{"formula": "SrCaZnPAs", "sg": "Cmc2₁, #36", "case": "neutral zinc antisite on the phosphorus site, 30-atom supercell, referenced to the pure elements", "xc": "PET-OMat-S+D3(BJ) (machine-learned potential)", "formation energy [eV]": 3.37}
{"formula": "NaNiSO4F", "sg": "C2/c", "case": "neutral Na vacancy, 32-atom cell, from the pure elements", "xc": "HSE06", "remark": "not the ground state; doubtful: it includes the strain energy of another functional's geometry", "formation energy [eV]": 5.70}
{"formula": "inverse perovskite La₃InN", "case": "neutral lanthanum vacancy, 40-atom supercell, referenced to the pure elements", "xc": "LAK", "remark": "doubtful: it includes the strain energy of another functional's geometry", "formation energy [eV]": 1.58}
{"formula": "NaYP2S6", "sg": "P-1", "case": "neutral P vacancy (site 1 of 2), 40-atom cell, from the pure elements", "xc": "r2SCAN", "formation energy [eV]": 3.45}